First-principles data

Task: estimate the G0W0@ωB97X-D3(BJ)//ωB97X-D3(BJ) result for gaseous SiMe2(tBu) (name: (tert-butyl)dimethylsilicon) (remark: not checked against measurements).
Answer: binding energy of occupied level 13 counted down from the HOMO, degenerate levels counted once 18.3 eV, binding energy of occupied level 14 counted down from the HOMO, degenerate levels counted once 22.1 eV, binding energy of occupied level 15 counted down from the HOMO, degenerate levels counted once 22.6 eV and binding energy of occupied level 16 counted down from the HOMO, degenerate levels counted once 25.2 eV

Task: estimate the r²SCAN on HSE06 geometries result for Ga-site Pd in cubic gallium monoarsenide (charge -1, spin 1, about C3v symmetry, nucleus: As with 3 Ga at 2.42 to 2.45 Å and 1 Pd at 2.44 Å, 2.44 Å from the atom with the most spin, mean of 3 alike) (remark: the ground state is unsure; sensitive to the k-mesh; the isotropic part lacks core polarization; in a test radical the isotropic part was over 25% off the all-electron value).
Answer: isotropic hyperfine coupling to arsenic-75 141 MHz and ⁷⁵As anisotropic hyperfine constant b (A∥ = a + 2b) 32.0 MHz

Q: What does r²SCAN on HSE06 geometries give for an interstitial vanadium atom in zincblende SiGe (an ordered alloy, charge +2, spin 3/2, about Td symmetry, nucleus: V with 4 Si at 2.51 Å and 6 Ge at 2.81 to 2.82 Å, part of the defect and with the most spin) (remark: not checked against measurements)?
A: The ⁵¹V nuclear quadrupole coupling constant (NQCC) is 0.00 MHz.

Task: estimate the r²SCAN result for an In atom (with a share of the trapped electrons; neighbours O at 2.10, 2.12, 2.26 and 2.57 Å; nearest metal Ga at 2.72 Å; 1.48 Å from the defect) at an O vacancy with one H 3.3 Å away (charge -1; as H on metal; the missing O was bonded to 2 Ga and 1 Zn; the metals nearest to the vacant site are In at 1.5 Å, Ga at 1.8 Å, Zn at 2.1 Å, In at 3.2 Å and Ga at 3.3 Å) in amorphous multicomponent oxide with In, Ga and Zn cations in a mole ratio of 1:2:1 (remark: not checked against measurements; a learned potential made the glass; metals trap two of the electrons, and in HSE06 such forms are almost never as stable as charge +1; without the cell's charged background, about 0.2 eV higher per unit of positive charge; with the core hole its sign may differ).
Answer: In 1s binding energy shift without final-state effects, relative to the In average in the defect-free film -0.01 eV and change in the atom's initial-state In 1s binding energy on introducing the defect 0.40 eV

Q: What does HSE06 on r²SCAN geometries give for an extra Ag atom in phosphosilicate glass with one P to eight Si (EF − E_VBM = Eg/2) (remark: not checked against measurements; the glass is a bond-switching model)?
A: The ground-state charge state is 1 e.

Task: estimate the RPBE result for a pseudomorphic copper film two atomic layers thick on (110)-oriented molybdenum (remark: the added element's arrangement is assumed).
Answer: work function 4.11 eV

Task: estimate the rev-vdW-DF2 result for an ordered monolayer of the alcohol C12H26O (R-OH → RO* + ½ H2, R = dodecyl) on pristine (111) facet of Pt (5 molecules/nm², 1 per cell).
Answer: number of gauche defects in the tails 0 per cell, avg. no. of bonds to substrate 1 per molecule and bond distance between the adsorbate O and the surface Pt 2.03 Å

Q: What does r²SCAN+rVV10 give for the etch step (*Ge)2(*GeH)Ge(NH2) + HCl(g) → (*Ge)2GeCl(NH2) + *GeH2 (HCl breaking the Ge-Ge dimer bond) on Ge(100)-(2×1), with one H on each dimer atom (1.28 nm² cell)?
A: The dipole change Δμ per cell along the outward surface normal (TS minus starting surface) is -0.49 e Å, the TS Hirshfeld charge (reacting Cl atom) is -0.27 e, the TS Hirshfeld charge (reacting H atom) is -0.04 e and the change in the slab's outward dipole per simulation cell from the unreacted surface to the products before desorption is -0.18 e Å.